First-principles data

Crystal & System & Functional & Remark & log10 of the uptake selectivity for Pt(111) over SiO$_2$ (ratio of rates) at 250 °C & log10 of the uptake selectivity for Pt(111) over SiO$_2$ (ratio of rates) at 350 °C \\
\hline
bare Pt(111) versus amorphous SiO2 with 4.1 OH per nm² & initial uptake of bis(acetylacetonato)dicarbonylruthenium with no inhibitor, precursor at 10 Pa & transition-state theory on optB88-vdW//r2SCAN+rVV10 (no better than guessing on published processes) & r2SCAN+rVV10 missed its lab check on sticking probabilities; first steps on ideal surfaces, not a film's selectivity; one patch of a glass that a learned potential made; the slab has a lower form; this approach missed its lab check on selectivity; uptake on Pt(111) may be too high; uptake on SiO2 is rough & 9.8 & 8.8 \\